DFT results

Crystal; System; Theory; Remark; Maximum deviation of the cell angles from 90° [deg]
(Sr, Zr) co-substituted perovskite CaTiO₃ (4 Sr on Ca sites and 4 Zr on Ti sites per 8 formula units); single SQS, zero stress, space group P1, pseudocubic axes with a ≤ b ≤ c; LDA; "not checked against measurements; the perovskite cell's tilts and polarity may come from its cation order"; 0.1